gaseous HfCl(OH)3, name: chlorotrihydroxohafnium
functional: ωB97X-D3(BJ)
Hf-Cl distance: 2.376 Å
Hf-O distance (center to ligand): 1.919 Å
Cl-Hf-O angle: 109 degrees
O-Hf-O angle: 110 degrees

initial adduct of HfCl<sub>4</sub> with Si(OOH)(OSiH<sub>3</sub>)<sub>3</sub> in their gas-phase reaction to form Hf(OOSi(OSiH<sub>3</sub>)<sub>3</sub>)Cl<sub>3</sub> and HCl, singlet; second reactant: a molecular model of a hydroperoxide; surface modeled: silica
functional: ωB97X-D3(BJ)
Hf-Cl distance (bond that the reaction breaks): 2.45 Å
Hf-Cl Mayer bond order (bond that the reaction breaks): 0.86
H-O distance (bond that the reaction breaks): 0.99 Å
H-O Mayer bond order (bond that the reaction breaks): 0.90
Hf-O distance (bond that the reaction forms): 3.30 Å
Hf-O Mayer bond order (bond that the reaction forms): 0.03

gas-phase reaction HfCpCl3 + cyclo[CH2SiH2CH2SiH2] → Hf(CH2SiH2CH2SiH2Cl)CpCl2, second reactant: a molecular model of a carbosilane ring of two Si; surface modeled: a low-k organosilicate
functional: ωB97X-D3(BJ)
Hf-Cl distance (broken bond, in the product): 4.07 Å
Hf-Cl Mayer bond order (broken bond, in the product): 0.04
Hf-C distance (new bond in the product): 2.20 Å
Hf-C Mayer bond order (new bond in the product): 0.98
Si-Cl distance (new bond in the product): 2.07 Å
Si-Cl Mayer bond order (new bond in the product): 1.06

gas-phase reaction HfCpCl3 + HOSiH2OSiH2OH → Hf(OSiH2OSiH2OH)CpCl2 + HCl, second reactant: a molecular model of a pair of neighbouring silanols; surface modeled: silica
functional: ωB97X-D3(BJ)
Hf-Cl distance (reacting bond in the first reactant): 2.35 Å
Hf-Cl Mayer bond order (reacting bond in the first reactant): 1.10
Hirshfeld charge on the Hf in the first reactant: 0.56 e
H-O distance (reacting bond in the second reactant): 0.97 Å
H-O Mayer bond order (reacting bond in the second reactant): 0.93